First-principles data

With r²SCAN+rVV10, we obtain for a Cl atom (bonded to Hf, and to 2 La of the surface) of intact adsorbed HfCl4 on hydroxylated hexagonal La2O3(0001) (10.0 OH/nm²) (coverage 0.83 per nm²) (remark: one of several forms of this termination; the surface is metastable, as it has a lower form; a bond of the surface opens) a d(Cl–Hf) of 2.56 angstrom, a minimum adsorbate–substrate bond length d(Cl–La) of 3.22 angstrom, a maximum Cl–La bond distance to the substrate of 3.47 angstrom and a height above the topmost non-hydrogen atom of the adsorbate-free surface of 0.8 angstrom.